Computed values

With HSE06 hybrid DFT, we obtain for Tc on Si's site in zinc-blende SiGe (space group F-43m) (an ordered alloy, net spin 1 μB at charge 0 and 0 μB at charge -1) a generalized coordinate change ΔQ, charge states 0/-1 of 0.84 amu^½ Å and a maximum ionic displacement between the 0 and -1 charge states of 0.04 angstrom.

With rev-vdW-DF2, we obtain for SiH2CH3 adsorbed on Si-terminated IrSi(011) (axes b < a < c) (remark: this method missed its lab check) a ΔEf (vs. CH4(g), SiH4(g), H2(g)) of -1.34 eV.

With LDA on r2SCAN geometries, we obtain for slip by 1/2[110] on the (001) plane in cubic C (space group Fd-3m, No. 227) (glide plane in the 0.89 Å interlayer gap) (remark: not checked against measurements) an unstable stacking-fault energy, relaxed only along the normal of 15818 mJ/m².

With LAK on r2SCAN geometries, we obtain for a Zn atom (neighbours O at 1.94, 1.95 and 2.06 Å; nearest metal Zn at 2.71 Å; 1.71 Å from the defect) at an O vacancy (charge +1; the missing O was bonded to 1 In and 2 Zn; nearest metals Zn at 1.6 Å, Zn at 1.7 Å, Zn at 2.7 Å, In at 3.0 Å and In at 3.1 Å) in amorphous phase of In-Ga-Zn-O with 1:1:4 cation stoichiometry (remark: a learned potential made the glass; it may ionize in a larger cell; this form is never the stable one in HSE06) a s-projected atomic spin population (PAW sphere) of 0.052 electrons, a p contribution to the atom's net spin in its projector augmented-wave (PAW) sphere of 0.048 electrons and an on-site d spin population (PAW sphere) of 0.013 electrons.

Calculations on Ir_i in low quartz (SiO2) (net magnetization 1 μB (q = 0), 0 μB (q = -1)) with HISS + one-dimensional multiphonon theory with HSE06 coupling (remark: depends on where the coupling is taken; such values missed their lab check badly, and real capture can be far faster) yield an electron-capture cross section of the 0 charge state at 300 K, direct multiphonon process of 3.9e-19 cm².

With r2SCAN+rVV10, we obtain for layered hexagonal AlN co-doped with 4.17 cat% Mg and 2.08 cat% V, held flat (0 GPa, Al45Mg2VN48 quasirandom supercell, single configuration) an ECN of Al of 4.7, an average length of bonds to Al of 1.946 angstrom, an ECN of Mg of 4.9, an average length of bonds to Mg of 2.063 angstrom, an ECN of V of 4.4 and an average length of bonds to V of 1.881 angstrom.

Calculations on a Co atom (bonded to 7 C) of gaseous dicarbonyl(cyclopentadienyl)cobalt (CoCp(CO)2) (isolated gas-phase molecule) with r2SCAN on r2SCAN+rVV10 geometries yield a net Bader charge of the cobalt atom in the ground state of 0.57 e and a Bader charge of Co with the core hole (hole charge included) of 0.48 e.

Calculations on one Zn atom on free-standing monolayer graphene with a V2 defect singly H-terminated at all 4 rim sites with rev-vdW-DF2 on r2SCAN+rVV10 geometries (remark: the same calculation in r2SCAN+rVV10 missed its lab check) yield a binding strength at the deepest site, measured from the isolated atom (positive if bound) of 0.15 eV, a saddle-point energy for permeation relative to the free atom of 2.73 eV, an energy of the lowest-energy site referenced to the adatom on the pristine sheet of -0.03 eV and an ETS for penetration vs. adatom on the pristine sheet of 2.86 eV.

With harmonic transition-state theory on RPBE//rev-vdW-DF2, we obtain for the reaction CH3CHC* → CH2CHC* + H* on Ni(111) a 200 °C forward rate constant, log10(k/s⁻¹) of 2.7, a 300 °C forward rate constant, log10(k/s⁻¹) of 4.5, a 400 °C forward rate constant, log10(k/s⁻¹) of 5.7 and a base-10 logarithm of the per-site reverse rate constant in s⁻¹ at 300 °C and unit coverages of 7.8.

With r2SCAN meta-GGA, we obtain for a Ga atom (bonded to 4 O at 1.83 to 1.88 Å) in a-GaZnO (Ga:Zn = 2:1) (quenched, defect-free, sample ID 2) (remark: such values missed their lab check; a learned potential made the glass) a ⁷¹Ga quadrupole coupling C_Q (eQV_zz/h) of -8.1 MHz and an electric-field-gradient (EFG) asymmetry η of 0.84.

With ωB97X-D3(BJ), we obtain for gaseous AlH2(tBu) (name: (tert-butyl)dihydridoaluminium) a r(Al-H) (center to ligand) of 1.591 angstrom, a r(Al-C) (center to ligand) of 1.962 angstrom, a θ_C-Al-H of 120 deg and an angle H-Al-H of 120 deg.

Calculations on the fragmentation of an isolated YCl2(SH) molecule into YCl2⁻ and SH upon electron attachment with ωB97M-V//ωB97X-D3(BJ) (remark: not checked against measurements) yield a 0 K thermochemical threshold energy of 2.47 eV.

Calculations on yttrium-doped wurtzite Al0.75Sc0.25N (16.7% of cation sites) (Al28Sc12Y8N48 SQS (one configuration), (0001) film strained biaxially by +2%, homogeneous +P to -P or reverse switching through the layered hexagonal structure) with DFT (PBEsol) (remark: not checked against measurements) yield an energy barrier for polarization reversal of 100.1 meV per formula unit and a relative energy of the reversed state (initial state = 0, dopants not redistributed) of 1.3 meV per formula unit.

With LAK on r2SCAN geometries, we obtain for an In atom (neighbours O at 2.12, 2.14, 2.23 and 2.36 Å; H at 2.03 Å; nearest metal Ga at 2.90 Å; 1.84 Å from the defect) at an O vacancy holding one H (charge 0; as H on metal; the missing O was bonded to 1 In and 2 Ga; nearest metals In at 1.8 Å, Ga at 1.9 Å, Ga at 2.4 Å, Zn at 2.8 Å and In at 3.0 Å) in amorphous phase of In-Ga-Zn-O with 2:3:1 cation stoichiometry (remark: not checked against measurements; a learned potential made the glass; the isotropic part lacks core polarization; this form is never the stable one in HSE06) an isotropic hyperfine parameter a for In-115 of 932 MHz, a principal hyperfine parameter Aii of ¹¹⁵In (smallest in magnitude) of 881 MHz, an intermediate-magnitude principal value of the ¹¹⁵In hyperfine tensor of 896 MHz and a ¹¹⁵In hyperfine interaction along the principal axis of strongest coupling of 1018 MHz.

Calculations on orthorhombic Ca-Pd-Ag compound Ca2Pd2Ag (space group Immm, No. 71) (r²SCAN geometry, a < b < c setting) with r2SCAN+SOC + Boltzmann transport with a constant mean free path (remark: not checked against measurements) yield a Δρ⊥/ρ0 (orbital, averaged over three axes, Bλ = 100 T·nm) of 0.80 %, a Δρ⊥/ρ0 (orbital, averaged over three axes, Bλ = 1000 T·nm) of 32 %, a three-axis-averaged longitudinal orbital magnetoresistance at Bλ = 100 T·nm of 0.25 % and a three-axis-averaged longitudinal orbital magnetoresistance at Bλ = 1000 T·nm of 8.6 %.

Calculations on the reaction CHOH* → CH* + OH* on Si-terminated Mo5Si3(110) with r2SCAN+rVV10//rev-vdW-DF2 (remark: not checked against measurements) yield a reaction energy relative to isolated adsorbed species, without coadsorbate interactions of -1.60 eV.

Calculations on an isolated system of one neutral helium atom and one neutral molybdenum atom (lowest-energy electronic solution found) with scalar-relativistic r2SCAN yield a HOMO level at 1.3 Å separation of -2.83 eV, a HOMO level at 1.4 Å separation of -3.04 eV, a HOMO level at 1.5 Å separation of -3.18 eV, a HOMO level at 1.6 Å separation of -3.33 eV, a HOMO level at 1.8 Å separation of -3.65 eV and a HOMO level at 2 Å separation of -3.95 eV.

With DFT (PBEsol), we obtain for a kink in the [010]-oriented step on the (100) surface of cubic TiN (titanium nitride) (space group Fm-3m, No. 225) (unreconstructed, from the vicinal (21 -1 5) surface with kinks 10.5 Å apart and terraces 8.8 Å wide, the sort of kink that has 0.5 fewer N atoms than the crystal and its terraces would have, for the Ti atom with 3 neighbours within 2.53 Å) a z − z_bulk (z along the outward normal of the vicinal surface) of -0.11 angstrom, an average change from bulk in the lengths of bonds to neighboring atoms of -7.9 % and an εd − EF (occupied states only) of -3.08 eV.

With PBE0-D3(BJ)//ωB97X-D3(BJ), we obtain for the dissociative (e,2e) reaction of gas-phase GeClI3 leading to neutral GeClI2 and the I⁺ ion (remark: not checked against measurements) a 0 K thermochemical threshold energy of 12.71 eV.

With r2SCAN meta-GGA, we obtain for the intrinsic stacking fault on (1 1 1) with displacement vector 1/6[1 1 -2] in fcc Al an excess volume per area, ΔV/A of 0.05 angstrom and a minimum Al-Al distance of 2.82 angstrom.

Calculations on tetragonal Ti-Rh compound Ti2Rh (space group I4/mmm, No. 139) (after r2SCAN structural relaxation) with HSE06 hybrid DFT yield a G/A (ballistic) across (001) of 0.367 ×10¹⁵ S/m², a G/A (ballistic) across (100) of 0.570 ×10¹⁵ S/m², a G/A (ballistic) across (110) of 0.493 ×10¹⁵ S/m², a G/A (ballistic) across (101) of 0.549 ×10¹⁵ S/m² and a G/A (ballistic) across (111) of 0.495 ×10¹⁵ S/m².

Calculations on the band of the scissor of CH2 bonded to C and N (mixed with the antisymmetric deformation of CH3 bonded to C; antisymmetric deformation of CH3 bonded to N; 3 modes per cell) at the reacting site after the step N-H* + Hf(NEtMe)4 → N-Hf(NEtMe)3* + HNEtMe on AlN(10-10) surface with each top-layer Al capped by one NH2 and each top-layer N by one H (0.9 nm² supercell) with r2SCAN+rVV10 (remark: noisy force constants; the product may have lower forms) yield a proportion of the band due to the named motion of 39 %.

Calculations on gaseous RhOCl⁺ (doublet, cation of: chlorooxorhodium) with ωB97X-D3(BJ) (remark: a ground state's spin is unsure) yield a q_Hirshfeld(Rh) of 1.00 e, a q_Hirshfeld(O) of -0.03 e, a q_Hirshfeld(Cl) of 0.03 e, a Hirshfeld Nα − Nβ for the Rh atom of 0.38, a Hirshfeld Nα − Nβ for the O atom of 0.67 and a Hirshfeld Nα − Nβ for the Cl atom of -0.04.

With r2SCAN+rVV10//rev-vdW-DF2, we obtain for the reaction BOH* → OH* + B* on W(110) (remark: the same calculation in rev-vdW-DF2 missed its lab check) a forward barrier Ea,fwd, referenced to the adsorbed reactant of 1.23 eV.

With r2SCAN-D4/SMD//B3LYP-D4, we obtain for HF-assisted hydrolysis of the Si–N bond in the silicon nitride cluster model Si(NHSiH3)3-NH2 in aqueous solution (explicit solvation by 3 further H2O, 1 mol dm⁻³ etchant, by an associative mechanism) (remark: this method missed its lab check; ωB97M-V's Si-N barriers are far below those from measured etch rates) an overall free-energy barrier ΔG‡ (25 °C, largest climb from the reactants or any earlier minimum, even an off-pathway one) of 82.1 kJ/mol and a log10(k_Eyring/s⁻¹) per bond at 25 °C with 1 mol/L etchant of -1.6.

Calculations on Ca_Al in corundum (Al2O3) (charge state -1, free-carrier scattering neglected, defect concentration 1 × 10²⁰ cm⁻³, directionally averaged) with r2SCAN + T-matrix and Boltzmann transport (remark: this method missed its lab check on dopants that give free carriers; the defect's scattering is probably a little low) yield a phonon thermal conductivity at 300 K with defect-induced force-constant changes but no mass difference of 32.5 W/m-K.

With rev-vdW-DF2, we obtain for NH3 adsorbed on RhAl(110) exposing both Al and Rh atoms (remark: this method missed its lab check on binding energies) a Gibbs free energy change on adsorption (harmonic) at 200 °C and 10 Pa of 0.25 eV, a Gibbs free energy change on adsorption (harmonic) at 300 °C and 10 Pa of 0.47 eV and a Gibbs free energy change on adsorption (harmonic) at 400 °C and 10 Pa of 0.68 eV.

Calculations on the reaction O-H* + Hf(MeCp)2Me(OMe) → O-Hf(MeCp)2(OMe)* + CH4 (Hf(MeCp)2Me(OMe) = methoxo(methyl)bis(methylcyclopentadienyl)hafnium) on hydroxylated ZrO2(-111) in the monoclinic phase, with 4.5 bridging OH/nm² (1.33 nm² surface unit cell) with r2SCAN+rVV10 (remark: not checked against measurements; other bonds change too) yield an E(adsorbed products) − E(separated reactants) of -3.29 eV, an overall reaction energy, separated reactants to separated products of -3.09 eV and a by-product desorption energy of 0.20 eV.

Calculations on the reaction Ta-O + H2 → Ta-H + H-O of one molecule with one Ta-O bond in amorphous Ta2O5 (at one 1.92 Å bond picked for a low transition state, with the attacked Ta bonded to 5 O, and the leaving O to 2 Ta at an angle of 132° to the bond) with PBE0-D3(BJ) on r2SCAN+rVV10 geometries (remark: a learned potential made the glass; reducing the cations instead may be far more favourable; the attacked bond doesn't fully break) yield a computed HOMO–LUMO gap of the transition-state cell at Γ of 4.82 eV and a computed supercell band gap at Γ in the product state of 4.25 eV.

Calculations on a Ga atom (bonded to 5 O; to 6 O without the defect; 2.48 Å from the defect) at an O vacancy (charge 0; the missing O was bonded to 1 In and 2 Ga; nearest metals In at 1.5 Å, Ga at 1.8 Å, Ga at 2.5 Å, Ga at 3.4 Å and Ga at 3.7 Å) in a-InGaO (In:Ga = 1:5) with r2SCAN meta-GGA (remark: such values missed their lab check; a learned potential made the glass) yield a ⁷¹Ga quadrupole coupling C_Q (eQV_zz/h) of 21.2 MHz and an electric-field-gradient (EFG) asymmetry η of 0.29.

With RPBE//rev-vdW-DF2, we obtain for EtCp adsorbed on Ru(10-11) (remark: the same calculation in rev-vdW-DF2 missed its lab check) a formation energy relative to CH4(g) and H2(g) of 7.10 eV.

Calculations on B_i in orthorhombic PtSi (platinum silicide) (space group Pnma, No. 62) with RPBE (remark: not checked against measurements; the crystal distorts easily, so it may depend on the cell; a host atom left its site as it relaxed) yield a relative formation energy of B (most stable site = 0) under extreme Pt-rich conditions, at which a native defect forms at no energy cost of 1.77 eV, a relative formation energy of B (most stable site = 0) under extreme Si-rich conditions, at which a native defect forms at no energy cost of 1.78 eV and an E_f − E_f,min for B sites at mid-range chemical potentials of 1.49 eV.